At the r²SCAN-L level, IrS2 (space group Pnma) shows a theoretical E_g (direct) of 0.61 eV. As measured, IrS2 (Pnma) has an optical gap of 0.9 eV (300 K, direct).

According to HSE, braunite Mn₇SiO₁₂ has a theoretical E_g (direct) of 1.85 eV.